Within r²SCAN-D4//ωB97X-D3(BJ), the gas-phase dissociative ionization e⁻ + SiCl4(PMe3) → SiCl3(PMe3)⁺ + Cl + 2 e⁻ (remark: not checked against measurements) is found to have a 0 K thermochemical threshold energy of 8.97 eV.
A Ga atom (bonded to 4 O; 3.81 Å from the defect) at interstitial H (charge +1; as a hydroxyl; nearest metals Zn at 2.5 Å, Ga at 2.5 Å, Zn at 2.5 Å, Ga at 2.7 Å and Zn at 3.0 Å) in low-density a-InGaZnO₄ (ρ = 5.53 g/cm³) was studied in LAK on r²SCAN geometries (remark: such values missed their lab check; a learned potential made the glass), where its ⁷¹Ga quadrupole coupling C_Q (eQV_zz/h) equals -11.8 MHz.
Br_Ge in tetragonal GeSi₃ (#115) (atomically ordered alloy) was studied in r²SCAN with HSE06 band edges (remark: unreliable, as a larger cell changes the relaxation energy greatly; this method missed its lab check on levels), where its dFC (hole capture, initial charge state 0) equals 0.28 eV and its average phonon energy ⟨ħω⟩ for hole trapping at a defect of charge 0 equals 17 meV.
Within CCSD(T)//PBE0-D3(BJ), the gas-phase reaction HfCl3(OEt) → HfHCl3 + MeCHO (remark: not checked against measurements; the saddle lies below the separated products) is found to have an enthalpy of activation at 298 K (one step) of 224.2 kJ/mol.
An Al atom (in C3H8AlO2; bonded to 2 O, and to 2 O of the surface) of the adsorbed product of the step O-AlMe(OiPr)* + H2O → O-Al(OH)(OiPr)* + CH4 (earlier: AlMe2(OiPr) monomer binds at O-H and loses Me as CH4) on α-cristobalite SiO2(101) with 4.9 single silanols per nm² (coverage 0.61 per nm²) was studied in r²SCAN ΔSCF on r²SCAN+rVV10 geometries (remark: its lab check passed, but had no case like this; its calibration, in a metal, may not carry over; the product may have lower forms), where its aluminum 2p3/2 ionisation energy referred to the adsorbate-free surface's vacuum level after calibration against a single measured line equals 79.91 eV.
Within PBE0-D3(BJ)/SMD//B3LYP-D4, the breaking of the Si–H bond in Si(OH)₃-H by aqueous OH⁻ (3 additional explicit H₂O, etchant at 1 mol L⁻¹, associative reaction path) (remark: this method missed its lab check; the change with temperature is unreliable) is found to have a log₁₀(k_TST/s⁻¹) per bond (80 °C, [etchant] = 1 M) of 5.0.
Within transition-state theory on r²SCAN+rVV10, the reaction O-H* + AlMe2(OiPr) → O-AlMe2* + iPrOH (AlMe2(OiPr) = isopropoxodimethylaluminium) at a full inhibitor layer of acetic acid (bound by AcOH + OH* → C2H3O2* + H2O; 5.4 per nm²), less one molecule per cell, on a-Al₂O₃ with an OH site density of 7.2 sites/nm² (1.11 nm² periodic slab, gas held at 10 Pa) (remark: not checked against measurements; one patch of a glass that a learned potential made; the reference layer relaxed to a lower form; the slab has a lower form; with estimated vibrations) is found to have a log10 of the frequency factor for reaction of the adsorbed molecule in s⁻¹ at 250 °C of 13.1 and a log10[k(250 °C)/s⁻¹] for the adsorbed precursor state reacting of -3.4.
CH₃CH(ads) → CH₂CH(ads) + H(ads) on NiSi(010) (Ni/Si termination, b < a < c) was studied in r²SCAN+rVV10//rev-vdW-DF2 (remark: not checked against measurements), where its reaction energy with each species adsorbed separately equals -0.05 eV.
Fe_Cd in wurtzite CdS (#186) was studied in r²SCAN+rVV10 with HSE06 band edges (remark: this method missed its lab check on levels), where its zero-phonon line for hole capture in charge state 0 equals 1.17 eV, its dFC (hole capture, initial charge state 0) equals 0.27 eV, its average phonon energy ⟨ħω⟩ for hole trapping at a defect of charge 0 equals 35 meV, its Huang–Rhys factor S (lower bound, hole capture, q = 0) equals 7.6, its classical energy barrier for hole capture by multiphonon emission at charge 0 equals 0.76 eV and its 300 K emission peak width (FWHM) for capture of a VBM hole by the 0 charge state equals 0.30 eV.
Within optB88-vdW//rev-vdW-DF2, the reaction CCHC(CHC)CHC* → CCHCCHC* + CHC* on Ni(111) (remark: not checked against measurements) is found to have a reaction energy with each species adsorbed separately of 0.31 eV.
Within r²SCAN+rVV10, one N2 molecule in amorphous Si₄₀O₄₀N₁₈C₁₀H₁₄ cell representing SiOCN with 11 at.% H (site of lowest insertion energy in one supercell, nearest atom of the unperturbed glass 2.93 Å from its center, tightest contact N–H 2.34 Å, thermal motion neglected) (remark: the glass is a bond-switching model; for the intact gas, which may also react with the glass) is found to have an ω_harm of the guest (highest mode, fixed host) of 2500 cm⁻¹, a 2nd highest harmonic frequency of the guest (host atoms fixed) of 90 cm⁻¹, an ω_harm of the guest (3rd highest mode, fixed host) of 90 cm⁻¹, a 4th highest harmonic vibrational wavenumber of the guest in the rigid glass of 70 cm⁻¹ and a 5th highest harmonic vibrational wavenumber of the guest in the rigid glass of 50 cm⁻¹.
The (Ti_Hf + C_O) complex in ferroelectric orthorhombic HfO₂ (charge -2, at a 4-fold site of O, C1 symmetry, local vibrational mode: the only one, mainly a stretch of Ti-C) was studied in DFT-r2SCAN (remark: its lab check passed, but had no case like this), where its ω_harm equals 896 cm⁻¹, its harmonic frequency with ¹³C substituted for ¹²C at the defect C atom equals 868 cm⁻¹ and its harmonic wavenumber (⁴⁶Ti in place of ⁴⁸Ti at a Ti 1.86 Å from the defect's C) equals 897 cm-1.
Within r²SCAN+rVV10 with HSE06 band edges, S on Te's site in ZnTe (F-43m) (with the pure elements as reservoirs) (remark: not checked against measurements) is found to have a formation energy ΔEf with the Fermi level at the center of the bandgap of -0.49 eV and a q minimizing the formation energy E_f(q) at EF = Eg/2 above the VBM of 0.00 e.
the gas-phase protolysis WH2Cp2 + N2H4 → WH2(NH2NH)Cp + CpH was studied in PW6B95-D3(BJ)//ωB97X-D3(BJ) (remark: the same calculation in ωB97M-V missed its lab check on activation energies), where its H(TS) − H(separated reactants) at 298 K on the singlet (S = 0) surface equals 157.8 kJ/mol.
Within r²SCAN+rVV10, tetragonal (P42/nmc) ZrO2 with Sc on 12.5% of the cation sites and compensating vacancies on 3.12% of the O sites (stress-free, one quasi-random Zr28Sc4O62 cell) (remark: this method missed its lab check) is found to have a mean static k value at fixed strain of 38.4, a lowest principal low-frequency permittivity at constant strain, electronic plus ionic of 21.1, an intermediate principal value of the clamped static dielectric tensor of 44.7 and a largest principal static εr at constant strain of 49.5.
Within transition-state theory on r²SCAN+rVV10, the reaction MoCp2H2 → C10H11Mo* + H* (by C-H scission; MoCp2H2 = bis(cyclopentadienyl)dihydridomolybdenum) on bare Cu(111) (0.88 nm² cell, gas at 10 Pa) (remark: this method missed its lab check on sticking probabilities; with estimated vibrations) is found to have a log10 of the frequency factor for reaction of the adsorbed molecule in s⁻¹ at 250 °C of 12.6 and a log10[k(250 °C)/s⁻¹] for the adsorbed precursor state reacting of 7.2.
Within r²SCAN + SOC + Boltzmann transport with a constant mean free path, cubic Li-Ga compound LiGa (#227) (cell and coordinates from the r²SCAN meta-GGA) (remark: the same calculation in r2SCAN missed its lab check; may not be converged) is found to have a single-band carrier concentration at 295 K from the absolute value of the mean RH of 0.956 ×10²² cm⁻³ and a Hall-effect mobility at 295 K per nm of carrier mean free path of 0.818 cm2/V·s.
the gas-phase reaction AlH2(EtCp) → AlH + EtCpH (EtCpH: 1-ethylcyclopentadiene) was studied in ωB97M(2)//PBE0-D3(BJ) (remark: not checked against measurements), where its reaction enthalpy at 298 K equals 200.2 kJ/mol.
CNH₂* -> CNH* + H* on δ-Ni₂Si(100) with Ni termination, in the b < a < c setting was studied in rev-vdW-DF2, where its stretched N-H bond length in the TS geometry (bond breaking) equals 1.34 Å, its modulus of the imaginary harmonic frequency of the transition structure on a rigid slab equals 1062 cm⁻¹, its Q_ads^TS (Bader, net) equals -0.11 e and its ZPE correction to the forward barrier equals -0.25 eV.
Within rev-vdW-DF2, the reaction cyclo[C(CH2CH3)(O)CHCHCHCH]* → (EtCp)* + O* on Rh(211) (remark: not checked against measurements) is found to have a reaction energy with each species adsorbed separately of -0.97 eV.
Within LAK, C occupying one O site in a stack of orthorhombic-phase Hf₀.₅Zr₀.₅O₂ between (111)-oriented TiN electrodes (1.4 Å from the outermost atomic plane of the electrode at interface 1, coordinated by 3 Ti and 1 Zr, 6.3×10¹³ cm⁻²) (remark: one site in one model; the defect moves or rebonds away from this site; the oxide holds a little charge at the Fermi level; only its sign was checked against measurements) is found to have an electron Schottky barrier shift (positive if the effective work function rises) of -0.01 eV.
Within ωB97M-V//ωB97X-D3(BJ), the gas-phase dissociation AlH(OH2)⁺ → Al(OH2)⁺ + H (remark: not checked against measurements) is found to have a ΔE_diss(0 K) of 1.11 eV.
Within harmonic transition-state theory on RPBE//rev-vdW-DF2, the reaction Ru(cymene)(chd)* → Ru(cyclo[C(C(CH3)2)CHCHC(CH3)CHCH])(chd)* + H* on Ru(0001) precovered with 5.0 H per nm² (1.59 nm² cell, chd: 1,3-cyclohexadiene, cymene: p-cymene) (remark: the search may have missed a lower arrangement of the layer; may be too fast, as any rise to the separated fragments isn't counted; the reactant is unbound in this method, so this means little) is found to have a log10 of the forward rate coefficient in s⁻¹ at 200 °C of 8.8, a log10 of the forward rate coefficient in s⁻¹ at 300 °C of 9.5 and a log10 of the forward rate coefficient in s⁻¹ at 400 °C of 10.1.
Within rev-vdW-DF2, the reaction TaI₅* + AlCl₃* → AlCl₃I* + TaI₄* on the Al-terminated Al₃Ta(110) surface (remark: close to its periodic image, so may depend on the cell's size; further bonds break past the saddle) is found to have a stretched Ta-I bond length in the TS geometry (bond breaking) of 3.31 Å, a forming I-Al bond distance at the TS of 2.97 Å, a modulus of the imaginary harmonic frequency of the transition structure on a rigid slab of 59 cm⁻¹, a Q_ads^TS (Bader, net) of -3.35 e and a ZPE correction to the forward barrier of -0.01 eV.
BHI⁺ formation from gas-phase BHI₂ (e⁻ + BHI₂ → BHI⁺ + I + 2e⁻) was studied in ωB97M-V//ωB97X-D3(BJ) (remark: not checked against measurements), where its 0 K thermochemical threshold energy equals 10.73 eV.
A Si atom (bonded to 3 O at 1.62 to 1.71 Å and 1 Hf at 2.99 Å; 1.3 Å from the defect's centre; 0.4 Å into the amorphous SiO2 from the interface) at an O vacancy (charge 0; 0.3 Å into the orthorhombic Hf0.5Zr0.5O2 from the interface) in a stack of o-Hf₀.₅Zr₀.₅O₂(100) on a-SiO₂ was studied in PBEsol ΔSCF on HSE06 geometries (remark: atoms' shifts narrowly missed their lab check; one small model of the interface; the alloy is an ordered stand-in; the frozen core made Si's shifts 12% too large in test molecules), where its defect-induced shift in the Si 2p binding energy of the same atom equals -1.12 eV, its Si 2p chemical shift due to initial-state effects, relative to the same atom in the defect-free system equals -0.59 eV and its final-state contribution to the Si 2p core-level shift relative to the same atom without the defect equals -0.53 eV.
a pair of neutral He and Xe atoms in vacuum (head-on approach along the lowest potential curve found, at the stated c.m. energy) was studied in scalar-relativistic MP2 (remark: the same calculation in r2SCAN missed its lab check on noble gases' repulsion below 80 eV), where its minimum approach distance at an energy of 1000 eV equals 0.2928 Å and its minimum approach distance at an energy of 3000 eV equals 0.1684 Å.
Within transition-state theory on optB88-vdW//r²SCAN+rVV10, the reaction O-H* + Ru(tmm)(CO)3 → O-Ru(CO)3(tmm·H)* (Ru(tmm)(CO)3 = tricarbonyl(trimethylenemethane)ruthenium) at a full inhibitor layer of butylphosphonic acid (bound by BuPO3H2 + OH* → PC4H10O3* + H2O; 3.4 per nm²) on a-TiO₂ with an OH site density of 4.1 sites/nm² (1.46 nm² periodic slab, gas held at 10 Pa) (remark: not checked against measurements; from a constrained structure, not a true saddle; one patch of a glass that a learned potential made; the final products' energy is unknown; with estimated vibrations) is found to have a log10 of the net rate per site in s⁻¹ at 150 °C, ignoring competing reactions of -62.9, a log10 of the net rate per site in s⁻¹ at 250 °C, ignoring competing reactions of -51.1 and a log10 of the net rate per site in s⁻¹ at 350 °C, ignoring competing reactions of -43.0.
Within r²SCAN+rVV10, the reaction Ge2H6(g) → GeH3* + GeH3* (dissociative adsorption) at the two atoms of one dimer (bare Si and bare Si) on otherwise H-covered Si(001)-2×1, with one P atom just under the site (2.36 nm² cell) is found to have a bond length d_Ge–Si in the reaction product (shorter of two new bonds) of 2.37 Å and a longer of the two new Ge-Si bond distances in the product of 2.38 Å.
the reaction NiFCl(g) + e⁻ → NiCl(g) + F⁻(g) was studied in PBE0-D3(BJ)//ωB97X-D3(BJ) (remark: not checked against measurements), where its 0 K thermochemical threshold energy equals 1.46 eV.
the reaction Cu(dmap)2* → Cu(CH3N(CH3)CH2C(CH3)O)(dmap)* + H* on Al-terminated θ-CuAl2(001) precovered with 15.9 Al per nm² (1.83 nm² cell, dmap: 1-dimethylamino-2-propoxide) was studied in rev-vdW-DF2 (remark: this method missed its lab check on clean surfaces' barriers; an adsorbed state may be short-lived), where its forward activation barrier from the adsorbed reactant equals 1.49 eV.
Within rev-vdW-DF2, the reaction CH₃OH* + F* → CH₃O* + HF* on Mo(110) precovered with 7.1 F per nm² (supercell area of 1.12 nm²) (remark: this method missed its lab check on clean surfaces' barriers; the layer rearranges into a higher form than its reference, and a lower one may exist; an adsorbed state may be short-lived) is found to have a reverse barrier referenced to the products adsorbed separately of 0.46 eV.